Calculated properties

Within DFT (PBEsol), HfRuMoN3 (space group I4mm, tetragonal) (at 4 GPa) is found to have a cell volume per atom of 10.5 A^3/atom.
Ni2Ag3Cu2Ga (space group Pmmm, orthorhombic) (at 6 GPa) was studied in DFT (PBEsol), where its cell volume per atom equals 13.0 A^3/atom.